formula & space group & case & theory & remark & result \\
\hline
SSr & - & (001) surface slab, about 12 Å thick, with barium in place of the outermost strontium & GLLB-SC & - & calculated energy gap 4.43 eV \\
InGa2Al3As6 & Cm & - & PBE+D4 & - & heat of formation -0.33 eV/atom \\
beta-tin Si & No. 141 & Pb substitutional, 1 of 32 replaced & rVV10 & - & electronic density of states near the Fermi level (within about 0.4 eV) 0.351 states/eV per atom \\
BiSbSTe2 & R3m & sheet, 2 layers & r2SCAN+D3(BJ) & doubtful & VBM depth below vacuum 4.95 eV \\